Task: estimate the r2SCAN+rVV10 result for amorphous SiO₂ bearing 4.1 Si-CH₃ per nm², with adsorbed AlCl₃ (intact molecule, surface coverage 0.69 nm^-2) (remark: not checked against measurements; one small patch, and a learned potential made the glass; counts from the monomer, though the vapour can be largely dimers).
Answer: adsorption energy, negative when adsorption is favourable -1.33 eV

Q: What does ωB97M-V//r2SCAN+rVV10 give for Si(OEt)4 adsorbed on β-Si3N4(0001) with 6.0 NH2 and 6.0 NH per nm² (intact molecule, surface coverage 0.67 nm^-2) (remark: not checked against measurements)?
A: The adsorption energy, negative when adsorption is favourable is -0.90 eV.

Task: estimate the rev-vdW-DF2//r2SCAN+rVV10 result for GaMe2Cl adsorbed on hydroxylated α-Al2O3(0001), with 15.3 bridging OH per nm² (intact molecule, surface coverage 0.73 nm^-2) (remark: not checked against measurements; counts from the monomer, though the vapour can be largely dimers).
Answer: adsorption energy, negative when adsorption is favourable -1.30 eV

Task: estimate the ωB97M-V//r2SCAN+rVV10 result for Pt(MeCp)Me3 adsorbed on bare monoclinic HfO2(-111) (intact molecule, surface coverage 0.76 nm^-2) (remark: not checked against measurements).
Answer: adsorption energy, negative when adsorption is favourable -1.20 eV

Task: estimate the optB88-vdW//rev-vdW-DF2 result for CO-precovered Mo(110) (4.6 CO per nm²) with adsorbed Mo(CO)₆ (in-plane cell area 1.75 nm²) (remark: the same calculation in rev-vdW-DF2 missed its lab check on clean surfaces).
Answer: surface binding energy of the adsorbate, Eb (negative if bound) -4.25 eV and weakening of adsorption relative to the clean surface (positive if weaker) 0.15 eV

Q: What does rev-vdW-DF2//r2SCAN+rVV10 give for C2H6 adsorbed on Si(111), with one CH3 on each top Si atom (coverage 0.87 per nm², intact) (remark: not checked against measurements)?
A: The adsorption energy, negative when adsorption is favourable is -0.15 eV.

Task: estimate the HSE06-D3//r2SCAN+rVV10 result for atomic hydrogen on an unsupported MoS₂ monolayer (coverage of 0.72 × 10¹⁴ cm⁻²) (remark: not checked against measurements).
Answer: adsorption energy, negative when adsorption is favourable -0.76 eV and E_ads (vs. ½ H₂) 1.51 eV

Q: What does rev-vdW-DF2//r2SCAN+rVV10 give for HfCp(NMe2)3 adsorbed on hydroxylated anatase TiO2(001), with 4.7 terminal OH per nm² (intact molecule, surface coverage 0.78 nm^-2) (remark: not checked against measurements; the real surface's reconstruction is left out; at best metastable, as a reacted form is lower in r2SCAN+rVV10)?
A: The adsorption energy, negative when adsorption is favourable is -0.63 eV.

Q: What does RPBE//rev-vdW-DF2 give for SiH3Cl adsorbed on Si-terminated tetragonal MoSi2(112) precovered with 19.4 Mo per nm² (1.24 nm² cell) (remark: the same calculation in rev-vdW-DF2 missed its lab check on clean surfaces; an adsorbed state may be short-lived; it may split as it lands)?
A: The surface binding energy of the adsorbate, Eb (negative if bound) is -0.30 eV.

Q: What does r2SCAN+rVV10 give for SF6 adsorbed on bare MgO(100) (coverage 0.71 per nm², intact) (remark: not checked against measurements)?
A: The adsorption energy, negative when adsorption is favourable is -0.28 eV.

Q: What does r2SCAN+rVV10 give for atomic H adsorbed on Ge(100)-(2×1), with one Cl on each dimer atom (coverage 0.78 per nm²) (remark: not checked against measurements; distant slab atoms move, so it may depend on the cell's size; a bond of the surface opens)?
A: The adsorption energy, negative when adsorption is favourable is -1.46 eV and the E_ads (vs. ½ H₂) is 0.88 eV.

Q: What does r2SCAN+rVV10 give for TiCl4 adsorbed on bare Ru(10-10) (coverage 1.09 per nm², intact) (remark: this method missed its lab check)?
A: The adsorption energy, negative when adsorption is favourable is -4.72 eV.

Q: What does r2SCAN+rVV10 give for O3 adsorbed on TiN(111), with a full layer of O in the places of the next N (coverage 1.08 per nm², intact) (remark: not checked against measurements; an idealized termination; at best metastable, as a reacted form is lower in r2SCAN+rVV10; a bond of the surface opens)?
A: The adsorption energy, negative when adsorption is favourable is -3.59 eV.

Task: estimate the rev-vdW-DF2 result for adsorbed SiBr₂ on Si-terminated C54-TiSi₂(111) (remark: this method missed its lab check; some starts fell apart, so it may be short-lived).
Answer: surface binding energy of the adsorbate, Eb (negative if bound) -2.04 eV and E_form (ref. HBr(g), SiH₄(g), H₂(g)) -2.26 eV

Task: estimate the rev-vdW-DF2//r2SCAN+rVV10 result for ZnEt2 adsorbed on hydroxylated hexagonal La2O3(0001), with 10.0 OH per nm² (intact molecule, surface coverage 0.83 nm^-2) (remark: not checked against measurements; one of several forms of this termination; the surface is metastable, as it has a lower form).
Answer: adsorption energy, negative when adsorption is favourable -0.84 eV

Q: What does vdW-DF2 give for C2H5SH* on an otherwise adsorbate-free Ni(111) facet (intact molecule, surface coverage 1.20 nm^-2) (remark: the same calculation in r2SCAN+rVV10 missed its lab check; at best metastable, as a reacted form is lower in r2SCAN+rVV10)?
A: The adsorption energy, negative when adsorption is favourable is -0.75 eV.